DFT results

Ca5Tc6O24 [C2]; DFT-HSE06; ΔEf: -1.93 eV atom⁻¹
cubic strontium iridium oxide Sr₄Ir₆O₁₉ [I23]; DFT-r2SCAN; ΔEf: -1.56 eV atom⁻¹
L10 CoNi [P4/mmm]; DFT-r2SCAN; ΔEf: -0.01 eV atom⁻¹
monoclinic intermetallic Ca₅Pd₂ [C2/c]; DFT-r2SCAN; ΔEf: -0.48 eV atom⁻¹
rhombohedral potassium manganese selenide KMn₄Se₈ [R3̄m]; DFT-r2SCAN; ΔEf: -0.69 eV atom⁻¹
orthorhombic HgCd₂TeSe₂ [Cmc2₁]; r2SCAN+rVV10; ΔEf: -0.50 eV atom⁻¹
tetragonal barium hafnium selenide BaHf₁₂Se₈ [P4/mmm]; DFT-r2SCAN; ΔEf: -1.08 eV atom⁻¹
rhombohedral CaPoO₃ [R3̄]; PBE0; ΔEf: -1.85 eV atom⁻¹
trigonal Zr₄C₂SCl₃ [P3̄m1]; DFT-r2SCAN; ΔEf: -1.68 eV atom⁻¹
monoclinic cesium copper tantalum selenide Cs₂CuTaSe₄ [P2/c]; r2SCAN+rVV10; ΔEf: -1.16 eV atom⁻¹
trigonal calcium bismuth magnesium oxide Ca₂Bi₂Mg₂O₉ [P3̄c1]; DFT-r2SCAN; ΔEf: -2.12 eV atom⁻¹
hexagonal tantalum vanadium beryllium silicide Ta₃V₂BeSi₃ [P6₃/mcm]; DFT-r2SCAN; ΔEf: -0.60 eV atom⁻¹
Sn5V6O24 [P1]; DFT-r2SCAN; ΔEf: -2.19 eV atom⁻¹
rhombohedral CsBaBi₂Ta₃O₁₂ [R3̄m]; DFT-r2SCAN; ΔEf: -2.60 eV atom⁻¹
monoclinic thallium bismuth gallium oxide TlBi₇Ga₁₆O₃₆ [Pm]; r2SCANh; ΔEf: -1.80 eV atom⁻¹
triclinic Ba₈Sr₇Ca₈EuMo₈O₄₈ [P1]; HSEsol; ΔEf: -2.80 eV atom⁻¹
trigonal calcium iodide CaI₂ [P3̄m1]; r2SCAN+rVV10; ΔEf: -1.85 eV atom⁻¹; vs lab value: formation enthalpy = -535.1 kJ/mol (298 K)
Sc3MoO6 [Ia-3]; r2SCAN+U; ΔEf: -3.45 eV atom⁻¹
Ag14Sb12O37 [Imm2]; DFT-r2SCAN; ΔEf: -1.07 eV atom⁻¹
rhombohedral intermetallic Er₁₆Ru₃Rh₃Pt₄₂ [R3m]; DFT-r2SCAN; ΔEf: -1.05 eV atom⁻¹
monoclinic magnesium indium oxide Mg₉In₂O₁₂ [C2/m]; HSEsol; ΔEf: -2.58 eV atom⁻¹
tetragonal Ag₁₅CuBe₈Ge₈O₃₂ [I4̄]; DFT-HSE06; ΔEf: -1.37 eV atom⁻¹
orthorhombic Ti₂RuIr₂GeSi [I2₁2₁2₁]; DFT-r2SCAN; ΔEf: -0.89 eV atom⁻¹
Mg11Ga18S36 [P1]; DFT-HSE06; ΔEf: -1.03 eV atom⁻¹